[HSE06] interstitial H near the interface of HfO2/SiO2 on Si0.5Ge0.5(001) strained to Si, 0.6 Å into the amorphous SiO2 from interface 1, the upper (001) face of Si0.5Ge0.5 against SiO2, bonded to 1 Ge + 1 Si at charge +1, bonded to 1 Si at charge -1 (remark: one site in one model; its rebonding leaves an atom further out short of a bond): net spin moment of the cell at charge 0 = 1 μB, shortest bond length of the H atom, to Si, charge state 0 = 1.481 angstrom, partial charge of the hydrogen atom from intrinsic atomic orbitals, charge state 0 = -0.18 e, largest atomic Hirshfeld spin population, on Ge, charge state 0 = 0.45 μB
[HSE06] interstitial O near the interface of amorphous Al2O3 on amorphous SiO2, 2.7 Å into the amorphous Al2O3 from interface 1, bonded to 1 Al + 1 Si at charge 0, bonded to 3 Al at charge -2 (remark: one site in one model): net spin moment of the cell at charge -2 = 0.00 μB, shortest bond length of the O atom, to Al, charge state -2 = 1.767 angstrom, partial charge of the oxygen atom from intrinsic atomic orbitals, charge state -2 = -0.91 e
[HSE06] interstitial O near the interface of orthorhombic Hf0.5Zr0.5O2(100) on amorphous Al2O3, 4.4 Å into the amorphous Al2O3 from interface 1, bonded to 3 Al at charge 0, bonded to 3 Al at charge -2 (remark: one site in one model; a charge may be bound only by the small cell; its depth differs with its charge): net spin moment of the cell at charge -1 = 1 μB, shortest bond length of the O atom, to Al, charge state -1 = 1.744 angstrom, partial charge of the oxygen atom from intrinsic atomic orbitals, charge state -1 = -0.91 e, largest atomic Hirshfeld spin population, on O, charge state -1 = 0.54 μB
[r2SCAN+rVV10] free-standing monolayer 1H-MoS₂ with one Re_Mo substitutional defect and one adsorbed Hf atom, most stable binding configuration (remark: a lower state that displaces an atom of the sheet isn't counted): total magnetic moment = 1 μB
[HSE06] As on Ga's site with added H near the interface of Al2O3 on cation-terminated In0.5Ga0.5As(001), 0.6 Å into the In0.5Ga0.5As from interface 1, the upper cation-terminated (001) face of In0.5Ga0.5As against Al2O3 (remark: one site in one model; the passivant doesn't stay bonded at the defect): net spin moment of the cell at charge 0 = 1 μB, largest atomic Hirshfeld spin population, on As, charge state 0 = 0.48 μB
[HSE06] O vacancy near the interface of nitrided SiO2 on 4H-SiC(11-20), 2.0 Å from interface 1 in a-SiO₂, coordinated by 2 Si (remark: one site in one model): net spin moment of the cell at charge +2 = 0.00 μB, shortest Si···Si separation across the vacancy, charge state +2 = 4.39 angstrom
[HSE06] an O vacancy with added S near the interface of amorphous Al2O3 on β-Ga2O3(-201), 1.1 Å into the amorphous Al2O3 from interface 1 (remark: one site in one model; the passivant doesn't stay bonded at the defect): net spin moment of the cell at charge +5 = 1 μB, shortest bond length of the S atom, to O, charge state +5 = 1.489 angstrom, partial charge of the sulfur atom from intrinsic atomic orbitals, charge state +5 = 1.32 e, largest atomic Hirshfeld spin population, on S, charge state +5 = 0.51 μB
[HSE06] an N dangling bond (backed by two Si) with added CH3 near the interface of Si4O5N2 on Si(001), 4.5 Å into the amorphous Si4O5N2 from interface 2 (remark: one site in one model): net spin moment of the cell at charge 0 = 0.00 μB
[HSE06] Zn on Si's site near the interface of amorphous SiO2 on amorphous InGaZnO4, 1.1 Å into the amorphous SiO2 from interface 1, at a site bonded to 4 O (remark: one site in one model): net spin moment of the cell at charge +1 = 1 μB, shortest bond length of the Zn atom, to O, charge state +1 = 1.791 angstrom, partial charge of the zinc atom from intrinsic atomic orbitals, charge state +1 = 1.49 e, largest atomic Hirshfeld spin population, on O, charge state +1 = 0.62 μB
[HSE06] V_O–H pair near the orthorhombic Hf₀.₅Zr₀.₅O₂(100)/amorphous SiO₂ heterointerface, in orthorhombic Hf₀.₅Zr₀.₅O₂, 3.0 Å from interface 1 (remark: one site in one model): net spin moment of the cell at charge +1 = 0.00 μB, shortest bond length of the H atom, to Hf, charge state +1 = 2.086 angstrom, partial charge of the hydrogen atom from intrinsic atomic orbitals, charge state +1 = -0.35 e
[HSE06] As vacancy near the Al₂O₃/In-terminated InAs(001) interface, distance into InAs from interface 1 of 5.1 Å, interface 1 being the upper (001) face of InAs with cation termination, against Al₂O₃, neighbours 4 In (remark: one site in one model; the defect moves or rebonds away from this site): net spin moment of the cell at charge -3 = 0.00 μB, shortest In···In separation across the vacancy, charge state -3 = 2.82 angstrom
[HSE06] vacant O site near the boundary between non-crystalline HfO₂ and non-crystalline In₂O₃, 0.6 Å deep in the a-In₂O₃ layer measured from interface 1, bonded to 1 Hf and 2 In (remark: one site in one model): net spin moment of the cell at charge 0 = 0.00 μB, shortest In···In separation across the vacancy, charge state 0 = 2.84 angstrom
[HSE06] O vacancy with 2 N in place of 2 O beside it near the interface of amorphous La₂O₃ on amorphous SiO₂, depth in a-La₂O₃ = 1.8 Å, relative to interface 1 (remark: one site in one model; involves a charge at which two N have bonded as N2 or its anion; the defect moves or rebonds away from this site): net spin moment of the cell at charge +3 = 1 μB, largest atomic Hirshfeld spin population, on N, charge state +3 = 0.37 μB
[HSE06+D3(BJ)] sulfur-vacancy–hydrogen complex near the interface of amorphous-Al₂O₃-capped monolayer MoS₂, interface 1, 1.5 Å deep in the monolayer MoS₂ (remark: one site in one model; the passivant doesn't stay bonded at the defect; its depth differs with its charge): net spin moment of the cell at charge +1 = 0.00 μB, shortest bond length of the H atom, to O, charge state +1 = 0.965 angstrom, partial charge of the hydrogen atom from intrinsic atomic orbitals, charge state +1 = 0.42 e
[HSE06] an O vacancy with added NH near the interface of monoclinic HfO2(001) on amorphous SiO2, 2.0 Å into the amorphous SiO2 from interface 1 (remark: one site in one model): net spin moment of the cell at charge +2 = 0.00 μB
[HSE06] interstitial O near the interface of Al2SiO5 on GaN(0001), 0.0 Å into the amorphous Al2SiO5 from interface 2, the N face, (000-1), of GaN against Al2SiO5, bonded to 1 Al + 3 Ga at charge +2, bonded to 1 Ga + 2 Si at charge -2 (remark: one site in one model): net spin moment of the cell at charge 0 = 0.00 μB, shortest bond length of the O atom, to N, charge state 0 = 1.446 angstrom, partial charge of the oxygen atom from intrinsic atomic orbitals, charge state 0 = -0.56 e